| formula | case | theory | remark | ⟨ICOHP⟩ before modification (intact back bonds to Ge and Si, surface Si receiving 1 added O) [eV] | modified-surface average ICOHP of uncleaved back bonds to germanium and silicon, for surface silicon bound to 1 of the introduced oxygen atoms [eV] |
|---|---|---|---|---|---|
| Si0.5Ge0.5(100)-(2×1), with one H on each dimer atom, after adsorbing 0.8 O per nm² | 1.23 nm² cell | r²SCAN+rVV10 | a rebuilt layer, which a real surface needn't reach; from a provisional projection; one random arrangement of the alloy | -5.30 | -5.45 |